Simulation summary

crystal  symmetry  theory  result
CoMnB2  Pmc21, orthorhombic  PBEsol+DMFT  largest lasting moment of a d shell in the paramagnet 1.090 μB; largest instantaneous moment of a d shell 2.176 μB; mass enhancement of the quasiparticles 2.039
Nb3Ti5C2N6  Pm, monoclinic  PBEsol+DMFT  largest lasting moment of a d shell in the paramagnet 0.079 μB; largest instantaneous moment of a d shell 1.642 μB